Calculated properties

formula  case  theory  remark  quadrupole coupling C_Q of ¹⁷O [MHz]
InGaZnO4 (amorphous, low density, 5.24 g/cm³)  O atom (bonded to 1 In, 1 Ga and 1 Zn at 1.83 to 2.13 Å), defect-free, quenched sample 6  LAK on r2SCAN geometries  such values missed their lab check; a learned potential made the glass  4.93